Calculated properties

Task: estimate the GGA-PBEsol result for orthorhombic SrSnS2 (Pmm2).
Answer: density 4.403 g/cm³, mean distance to the nearest neighbour 2.842 Å, lattice constant a 4.143 Å, lattice constant b 5.861 Å, lattice constant c 4.201 Å and mean distance from the Sr site to its 6 nearest neighbours 2.947 Å

Task: estimate the GGA-PBE result for Cs2LiInBr6 (P4/mmm) (P4/mmm order with 33% unlike pairs).
Answer: density 4.025 g/cm³ and mean distance to the nearest neighbour 2.910 Å

Q: What does PBE+D3(BJ) give for Ga2SeS (P3m1) (P3m1 order with 33% unlike pairs)?
A: The density is 4.505 g/cm³ and the mean distance to the nearest neighbour is 2.418 Å.

Task: estimate the GGA-PBE result for tetragonal ZrNb2N3 (I4/mmm).
Answer: density 7.836 g/cm³, mean distance to the nearest neighbour 2.195 Å, lattice constant a 3.162 Å, lattice constant c 13.52 Å and mean distance from the Zr site to its 6 nearest neighbours 2.234 Å

Q: What does GGA-PBE give for trigonal ordered VGe0.5Sn0.5 (P3m1)?
A: The density is 6.225 g/cm³, the mean distance to the nearest neighbour is 2.565 Å, the lattice constant a is 3.062 Å, the lattice constant c is 9.631 Å and the mean distance from the V site to its first shell of neighbours is 2.497 Å.

Q: What does GGA-PBEsol give for rhombohedral ordered Sc0.5Ga0.5N (R-3m)?
A: The density is 5.749 g/cm³, the mean distance to the nearest neighbour is 2.163 Å, the lattice constant a is 3.109 Å, the lattice constant c is 14.77 Å and the mean distance from the Ga site to its 6 nearest neighbours is 2.150 Å.

Task: estimate the GGA-PBEsol result for rhombohedral ScAlO3 (R-3c).
Answer: density 4.228 g/cm³, mean distance to the nearest neighbour 1.912 Å, lattice constant a 5.124 Å, lattice constant c 12.43 Å and mean distance from the Al site to its 6 nearest neighbours 1.883 Å
When ScAlO3 (perovskite, Pnma) is measured, the density is 4.28 g/cm³.

Task: estimate the GGA-PBE result for NaInO2 (P4mm).
Answer: density 4.707 g/cm³, mean distance to the nearest neighbour 2.198 Å, lattice constant a 4.163 Å and lattice constant c 3.456 Å

Task: estimate the GGA-PBE result for orthorhombic Au4PbSiP4 (Amm2).
Answer: density 9.066 g/cm³, mean distance to the nearest neighbour 2.383 Å, lattice constant a 10.99 Å, lattice constant b 3.268 Å, lattice constant c 11.70 Å and mean distance from the Si site to its first shell of neighbours 2.484 Å

Task: estimate the GGA-PBE result for rhombohedral IrCo3 (R-3m).
Answer: density 12.62 g/cm³, mean distance to the nearest neighbour 2.506 Å, lattice constant a 2.607 Å, lattice constant c 24.75 Å and mean distance from the Ir site to its 12 nearest neighbours 2.621 Å

Q: What does GGA-PBE give for tetragonal La2PbSnO6 (I4/m)?
A: The density is 7.288 g/cm³, the mean distance to the nearest neighbour is 2.177 Å, the lattice constant a is 6.111 Å, the lattice constant c is 8.538 Å and the mean distance from the Sn site to its 6 nearest neighbours is 2.078 Å.

Q: What does GGA-PBEsol give for rutile WO2 (P42/mnm)?
A: The density is 10.91 g/cm³, the mean distance to the nearest neighbour is 1.964 Å, the lattice constant a is 4.954 Å, the lattice constant c is 2.677 Å and the mean distance from the W site to its 6 nearest neighbours is 2.014 Å.
Measurements on WO2 (monoclinic, P21/c) find a density of 10.82 g/cm³ (X-ray density).

Task: estimate the GGA-PBE result for AgSbS2 (R-3m).
Answer: density 5.665 g/cm³, mean distance to the nearest neighbour 2.780 Å, lattice constant a 3.965 Å, lattice constant c 18.97 Å and mean distance from the Sb site to its 6 nearest neighbours 2.787 Å
In the lab, AgSbS2 (miargyrite, C2/c) shows a density of 5.36 g/cm³.

Task: estimate the GGA-PBEsol result for orthorhombic KMgHBr2 (Pmmm).
Answer: density 3.270 g/cm³, mean distance to the nearest neighbour 2.526 Å, lattice constant a 3.812 Å, lattice constant b 3.936 Å, lattice constant c 7.588 Å and mean distance from the K site to its 8 nearest neighbours 3.321 Å

Q: What does GGA-PBE give for trigonal Zn3STe2 (P-3m1)?
A: The density is 6.225 g/cm³, the mean distance to the nearest neighbour is 2.736 Å, the lattice constant a is 3.892 Å, the lattice constant c is 9.829 Å and the mean distance from the Zn site to its 6 nearest neighbours is 2.785 Å.

Q: What does GGA-PBE give for Li2GaAlGe2 (P-4m2)?
A: The density is 3.855 g/cm³ and the mean distance to the nearest neighbour is 2.613 Å.

Q: What does r²SCAN give for monoclinic Ta2TiW2C5 (C2/m)?
A: The density is 13.03 g/cm³, the mean distance to the nearest neighbour is 2.149 Å, the lattice constant a is 10.36 Å, the lattice constant b is 3.108 Å, the lattice constant c is 7.608 Å and the β of the conventional cell is 119.3 °.

Q: What does GGA-PBEsol give for cubic W6PtAg (Pm-3)?
A: The density is 18.71 g/cm³, the mean distance to the nearest neighbour is 2.564 Å, the lattice constant a is 4.997 Å and the mean distance from the Ag site to its 12 nearest neighbours is 2.796 Å.

Task: estimate the r²SCAN result for cubic CaTiO3 (Pm-3m) (started as Pm-3m).
Answer: density 3.930 g/cm³, mean distance to the nearest neighbour 2.089 Å, lattice constant a 3.858 Å and shortest distance from Ti to another atom 1.929 Å
In experiments on it, a = 3.897 Å (cubic perovskite, high-temperature phase, above about 1400 C). In experiments on CaTiO3 (perovskite, Pnma), the density is 3.98 g/cm³.

Q: What does r²SCAN give for TaSi7C8 (R3m)?
A: The density is 4.535 g/cm³, the mean distance to the nearest neighbour is 1.903 Å, the lattice constant a is 3.115 Å, the lattice constant c is 61.91 Å and the mean distance from the Ta site to its 4 nearest neighbours is 2.060 Å.

Task: estimate the GGA-PBEsol result for LaScAl2O6 (I-42m).
Answer: density 5.485 g/cm³, mean distance to the nearest neighbour 1.971 Å, lattice constant a 5.211 Å, lattice constant c 7.444 Å and mean distance from the Sc site to its 8 nearest neighbours 2.388 Å

Q: What does GGA-PBE give for V2NbC3 (P-3m1)?
A: The density is 6.538 g/cm³, the mean distance to the nearest neighbour is 2.123 Å, the lattice constant a is 3.032 Å, the lattice constant c is 7.363 Å and the mean distance from the V site to its 6 nearest neighbours is 2.107 Å.

Q: What does GGA-PBEsol give for trigonal Ga3NP2 (P3m1)?
A: The density is 4.616 g/cm³, the mean distance to the nearest neighbour is 2.153 Å, the lattice constant a is 3.638 Å, the lattice constant c is 8.950 Å and the mean distance from the P site to its 4 nearest neighbours is 2.297 Å.

Task: estimate the GGA-PBE result for trigonal Pb4Ta2O9 (P-3m1).
Answer: density 9.046 g/cm³, mean distance to the nearest neighbour 2.143 Å, lattice constant a 5.866 Å, lattice constant c 8.221 Å and mean distance from the Ta site to its 3 nearest neighbours 1.880 Å